Calculated properties

## monoclinic ZrO₂, Cl-Sr pair (Cl_{O}–Sr_{Zr}), lowest-energy configuration for each charge state
HSE06 results
remark: not checked against measurements
hydrostatic strain-induced shift in formation energy for charge state q = -1 at ΔV/V = -1.5%, with E_F at the valence band maximum: 291 meV
hydrostatic strain-induced shift in formation energy for charge state q = -1 at ΔV/V = +1.5%, with E_F at the valence band maximum: -316 meV
strain-induced shift in formation energy under -2% in-plane biaxial strain on (001), q = -1, E_F = E_VBM: 1126 meV
strain-induced shift in formation energy under +2% in-plane biaxial strain on (001), q = -1, E_F = E_VBM: -967 meV
strain-induced shift in formation energy for charge state q = -1 with E_F at the valence band maximum, uniaxial stress along [100], ε = -1%: 109 meV
strain-induced shift in formation energy for charge state q = -1 with E_F at the valence band maximum, uniaxial stress along [100], ε = +1%: -122 meV

## monoclinic Ga₂O₃, Be-Zr pair (Be_{Ga}–Zr_{Ga}), lowest-energy configuration for each charge state
HSE06 results
remark: not checked against measurements
ΔE^f (q = 0, hydrostatic, ΔV/V_0 = -1.5%): -17 meV
ΔE^f (q = 0, hydrostatic, ΔV/V_0 = +1.5%): 12 meV
change in defect formation energy at -2% biaxial strain in the (001) plane for charge state 0: 1 meV
change in defect formation energy at +2% biaxial strain in the (001) plane for charge state 0: -9 meV
ΔE^f (q = 0, σ ∥ [100], ε = -1%): 6 meV
ΔE^f (q = 0, σ ∥ [100], ε = +1%): -5 meV

## MgO, substitutional vanadium on the Mg site, lowest-energy configuration for each charge state
HSE06 results
remark: the supercell may bias an open shell's anisotropy; not checked against measurements
ΔE^f (q = 0, hydrostatic, ΔV/V_0 = -1.5%): 29 meV
ΔE^f (q = 0, hydrostatic, ΔV/V_0 = +1.5%): -27 meV
E_f(ε) − E_f(0) for charge state q = 0, biaxial strain ε = -2% in the (001) plane, most favorable orientation: 66 meV
E_f(ε) − E_f(0) for charge state q = 0, biaxial strain ε = +2% in the (001) plane, most favorable orientation: -36 meV
formation enthalpy change of the defect in charge state 0 with uniaxial loading along [110] to -1% strain, preferred orientation: 12 meV
formation enthalpy change of the defect in charge state 0 with uniaxial loading along [110] to +1% strain, preferred orientation: -12 meV

## alpha-Al₂O₃, C-Si pair (C_{O}–Si_{Al}), lowest-energy configuration for each charge state
HSE06 results
remark: not checked against measurements
hydrostatic strain-induced shift in formation energy for charge state q = -1 at ΔV/V = -1.5%, with E_F at the valence band maximum: 118 meV
hydrostatic strain-induced shift in formation energy for charge state q = -1 at ΔV/V = +1.5%, with E_F at the valence band maximum: -117 meV
strain-induced shift in formation energy under -2% in-plane biaxial strain on (001), q = -1, E_F = E_VBM: 220 meV
strain-induced shift in formation energy under +2% in-plane biaxial strain on (001), q = -1, E_F = E_VBM: -430 meV
ΔE_form (-1% strain, uniaxial stress ∥ [100], q = -1, E_F at VBM, most stable orientation): 17 meV
ΔE_form (+1% strain, uniaxial stress ∥ [100], q = -1, E_F at VBM, most stable orientation): -92 meV

## monoclinic HfO₂, S-Sc pair (S_{O}–Sc_{Hf}), lowest-energy configuration for each charge state
HSE06 results
remark: not checked against measurements
hydrostatic strain-induced shift in formation energy for charge state q = +3 at ΔV/V = -1.5%, with E_F at the valence band maximum: 92 meV
hydrostatic strain-induced shift in formation energy for charge state q = +3 at ΔV/V = +1.5%, with E_F at the valence band maximum: -156 meV
strain-induced shift in formation energy under -2% in-plane biaxial strain on (001), q = +3, E_F = E_VBM: 288 meV
strain-induced shift in formation energy under +2% in-plane biaxial strain on (001), q = +3, E_F = E_VBM: -522 meV
strain-induced shift in formation energy for charge state q = +3 with E_F at the valence band maximum, uniaxial stress along [100], ε = -1%: -23 meV
strain-induced shift in formation energy for charge state q = +3 with E_F at the valence band maximum, uniaxial stress along [100], ε = +1%: 5 meV

## Si, S-Se pair (S_{Si}–Se_{Si}), lowest-energy configuration for each charge state
HSE06 results
hydrostatic strain-induced shift in formation energy for charge state q = +1 at ΔV/V = -1.5%, with E_F at the valence band maximum: 43 meV
hydrostatic strain-induced shift in formation energy for charge state q = +1 at ΔV/V = +1.5%, with E_F at the valence band maximum: -46 meV
ΔE_f at -2% biaxial strain in the (001) plane, lowest-energy defect orientation, q = +1, E_F = E_VBM: 94 meV
ΔE_f at +2% biaxial strain in the (001) plane, lowest-energy defect orientation, q = +1, E_F = E_VBM: 12 meV
ΔE_form (-1% strain, uniaxial stress ∥ [110], q = +1, E_F at VBM, most stable orientation): 36 meV
ΔE_form (+1% strain, uniaxial stress ∥ [110], q = +1, E_F at VBM, most stable orientation): -25 meV

## GaN, In-H pair (In_{Ga}–Hᵢ), lowest-energy configuration for each charge state
HSE06 results
remark: not checked against measurements
hydrostatic strain-induced shift in formation energy for charge state q = +1 at ΔV/V = -1.5%, with E_F at the valence band maximum: 197 meV
hydrostatic strain-induced shift in formation energy for charge state q = +1 at ΔV/V = +1.5%, with E_F at the valence band maximum: -191 meV
strain-induced shift in formation energy under -2% in-plane biaxial strain on (001), q = +1, E_F = E_VBM: 429 meV
strain-induced shift in formation energy under +2% in-plane biaxial strain on (001), q = +1, E_F = E_VBM: -285 meV
ΔE_form (-1% strain, uniaxial stress ∥ [100], q = +1, E_F at VBM, most stable orientation): 92 meV
ΔE_form (+1% strain, uniaxial stress ∥ [100], q = +1, E_F at VBM, most stable orientation): -69 meV

## wurtzite AlN in P63mc, Ca on Al's site next to Ti on Al's site, in its lowest form at each charge
HSE06 results
remark: not checked against measurements
hydrostatic strain-induced shift in formation energy for charge state q = +1 at ΔV/V = -1.5%, with E_F at the valence band maximum: 293 meV
hydrostatic strain-induced shift in formation energy for charge state q = +1 at ΔV/V = +1.5%, with E_F at the valence band maximum: -287 meV
strain-induced shift in formation energy under -2% in-plane biaxial strain on (001), q = +1, E_F = E_VBM: 490 meV
strain-induced shift in formation energy under +2% in-plane biaxial strain on (001), q = +1, E_F = E_VBM: -531 meV
ΔE_form (-1% strain, uniaxial stress ∥ [100], q = +1, E_F at VBM, most stable orientation): 76 meV
ΔE_form (+1% strain, uniaxial stress ∥ [100], q = +1, E_F at VBM, most stable orientation): -106 meV